* Pd$_2$PtNi$_{12}$ (C2/m): PBEsol (remark: doubtful: it includes the strain energy of another functional's geometry) mixing enthalpy with respect to R$\bar{3}$m PdNi$_4$ and R$\bar{3}$m PtNi$_4$ -2.074 meV/atom